First-principles data

Crystal, System, Theory, Remark, Shortest Ti-Ti distance in the cluster [Å], Shortest bond length to surface Te [Å], "net atomic charge summed over the cluster, Bader method [e]", Total Hirshfeld spin moment of the cluster [μ_B], "Adhesion energy of the cluster to the support, without cluster relaxation energy (positive = attractive) [eV]"
Ti_2 cluster on monolayer MoTe2, "lowest-energy 2D structure, lying flat", r2SCAN+rVV10, its magnetic state differs between methods, 2.93, 2.67, 1.54, 5.0, 3.22